[r2SCAN meta-GGA] rhombohedral magnesium germanium nitride [No. 160]: m_e* = 0.16 m_0